First-principles data

At the r2SCAN fit to orders level, monoclinic Cr5KSe8 (C2/m, monoclinic) shows a magnon bandwidth from energy mapping of 74 meV, a θ_CW (fit to energies of magnetic configurations) of 244 K and a spin-wave stiffness constant from a fit to the energies of magnetic configurations of 71 meV Å².
At the r2SCAN+U fit to orders level, orthorhombic CrPdRbF6 (Pnma, orthorhombic) shows a magnon bandwidth from energy mapping of 37 meV, a θ_CW (fit to energies of magnetic configurations) of -137 K and a spin-wave stiffness constant from a fit to the energies of magnetic configurations of 247 meV Å².
According to r2SCAN+U+rVV10 fit to orders, tetragonal MnCsCl4 (P4/mbm, tetragonal) has a magnon bandwidth from energy mapping of 146 meV and a θ_CW (fit to energies of magnetic configurations) of 566 K.
According to r2SCAN+U+rVV10 fit to orders, tetragonal FeNiRb2Cl6 (P4/mmm, tetragonal) has a magnon bandwidth from energy mapping of 125 meV, a θ_CW (fit to energies of magnetic configurations) of -341 K and a spin-wave velocity (total-energy mapping) of 22.4 km s⁻¹.
According to r2SCAN+U fit to orders, orthorhombic FeHgF5 (Immm, orthorhombic) has a magnon bandwidth from energy mapping of 25 meV, a θ_CW (fit to energies of magnetic configurations) of -259 K, a spin-wave velocity (total-energy mapping) of 13.8 km s⁻¹ and a Néel temperature in the mean-field approximation from a fit to the energies of magnetic configurations of 225 K.
At the r2SCAN+U fit to orders level, cubic MnNiAc2O6 (Fm-3m, cubic) shows a magnon bandwidth from energy mapping of 258 meV, a θ_CW (fit to energies of magnetic configurations) of 488 K and a spin-wave stiffness constant from a fit to the energies of magnetic configurations of 184 meV Å².
According to r2SCAN+rVV10 fit to orders, CdCl2-type CoCl2 has a magnon bandwidth from energy mapping of 18 meV, a θ_CW (fit to energies of magnetic configurations) of 51 K and a spin-wave velocity (total-energy mapping) of 1.0 km s⁻¹. When it is measured, the Curie-Weiss temperature is 38.1 K (CdCl2 type, magnetic susceptibility).
According to r2SCAN fit to orders, monoclinic Cr2TlKSe4 (P2/m, monoclinic) has a magnon bandwidth from energy mapping of 83 meV and a θ_CW (fit to energies of magnetic configurations) of 319 K.
According to r2SCAN+rVV10 fit to orders, tetragonal MnS (P4/nmm, tetragonal) has a magnon bandwidth from energy mapping of 152 meV, a θ_CW (fit to energies of magnetic configurations) of -2690 K and a spin-wave velocity (total-energy mapping) of 41.1 km s⁻¹. Experiment gives MnS (Fm-3m) a Curie-Weiss temperature of -528 K (fcc magnetic ion lattice).
At the r2SCAN+rVV10 fit to orders level, orthorhombic CrRb2Br4 (Cmce, orthorhombic) shows a magnon bandwidth from energy mapping of 161 meV and a θ_CW (fit to energies of magnetic configurations) of 624 K. Experiment gives CrRb2Br4 (phase not stated) a Curie-Weiss temperature of -82 K.
According to r2SCAN+U fit to orders, tetragonal VKCl2F2 (P4/mbm, tetragonal) has a magnon bandwidth from energy mapping of 6 meV, a θ_CW (fit to energies of magnetic configurations) of -4 K, a spin-wave velocity (total-energy mapping) of 1.9 km s⁻¹ and a Néel temperature in the mean-field approximation from a fit to the energies of magnetic configurations of 16 K.
According to r2SCAN+U+rVV10 fit to orders, orthorhombic VOBr2 (Imm2, orthorhombic) has a magnon bandwidth from energy mapping of 25 meV, a θ_CW (fit to energies of magnetic configurations) of 30 K and a spin-wave stiffness constant from a fit to the energies of magnetic configurations of 26 meV Å².